NiTeO4 (space group P2/m)
functional: r2SCAN+U+rVV10
E_hull: 159 meV per atom
calculated density: 5.83 g/cm^3
heat of formation with spin-orbit effects included: -1.051 eV atom⁻¹

RhPSe (space group P2_1/c)
functional: r2SCAN
bulk modulus B_0: 146 GPa

CaSc5Se6 (space group C2/m)
functional: r2SCAN
real permittivity ε′ at 633 nm: -2.2
imaginary part of the relative permittivity at 633 nm: 2.1

Mn2Al9 (space group P2_1/c)
functional: r2SCAN
average Mn Bader charge: -3.04 e
average Al Bader charge: 0.67 e